Calculations on free-standing pristine monolayer 1H-MoS2 with r2SCAN+rVV10 yield an in-plane lattice constant of 3.176 Å.

With r2SCAN+rVV10, we obtain for free-standing pristine monolayer h-BN an in-plane lattice constant of 2.498 Å.